First-principles data

Crystal & Space group & Case & Theory & Remark & Result \\
\hline
CdS & #186 & IDB*-type inversion domain boundary on the (10-10) plane, after a lateral shift from the ideal structure, 2% in-plane biaxial compressive strain, fault spacing 30 Å & r²SCAN & not checked against measurements; a shift away from the gap comes only from the repetition & calculated narrowing of the energy gap E$_g$ -0.003 eV; valence band edge shift with respect to the perfect crystal 0.008 eV; CBM shift relative to the perfect crystal 0.011 eV \\
ZrO$_2$(-111) (monoclinic, clean surface) & - & etch step PF3(g) → F (on 1 Zr) + PF2 (on 1 O and 2 Zr) (PF3 breaking its P-F bond), periodic slab with a lateral area of 1.33 nm² & RPBE//r2SCAN+rVV10 & not checked against measurements; the path starts from an adduct & ΔE$_{ads}$ prior to reaction (< 0 when bound) -0.10 eV \\